Crystal  Symmetry  observed  Functional  Remark  Magnetic moment [μB per atom]
TiMo3B8  Pm  -  DFT-r2SCAN  -  0.00
GaGeF7  P21/c  -  r2SCAN+rVV10  -  0.00
AcInSeS  I-4m2, no. 119  -  optB86b-vdW  -  0.00
Ba3P2F4  C222  -  DFT-r2SCAN  -  0.00
Ba3Ge2  R-3  -  DFT-r2SCAN  the magnetic order is undecided  0.05
FePdSb4  P21/c, no. 14  -  r2SCAN+rVV10  -  0.00
LaAlGe3  R3m, no. 160  -  DFT-r2SCAN  -  0.00
ZnCN2  Cmc21  -  r2SCAN+rVV10  -  0.00
MgZn2Be2Te5  Pc  -  r2SCAN+rVV10  -  0.00
NiAuTe  P4/nmm, no. 129  -  r2SCAN+rVV10  -  0.18
VCuSi2  P4/nmm, no. 129  -  DFT-r2SCAN  -  0.00
MnCoSn  Cmcm, no. 63  MnCoSn (Ni2In type, P63/mmc): saturation moment per atom = 0.7 μB  DFT-r2SCAN  -  0.00
LiCu3Ni2Ge2S8  P2, no. 3  -  DFT-r2SCAN  -  0.00
Zr2Si7  C2/m, no. 12  -  DFT-r2SCAN  -  0.00
ZnSn2Sb2  Imma, no. 74  -  r2SCAN+rVV10  -  0.00
MgScAlSiN4  Pc  -  DFT-r2SCAN  -  0.00
Ba3LaTiV3O12  R-3m, no. 166  -  DFT-r2SCAN  the magnetic order is undecided  0.20
Hf3Ta3Bi2  R32, no. 155  -  DFT-r2SCAN  -  0.00
MgZnBeS3  R3m  -  r2SCAN+rVV10  -  0.00
CuFeHf2O6  Pc, no. 7  -  r2SCAN+U  -  0.00
K2Ba2Fe3Ru5As4P4  P1, no. 1  -  DFT-r2SCAN  -  0.10
YScMnNiIr  P2/c, no. 13  -  DFT-r2SCAN  -  0.00
Mg3Pt5F24  R-3  -  DFT-r2SCAN  -  0.06
CuZn3O3  Cm, no. 8  -  DFT-r2SCAN  -  0.00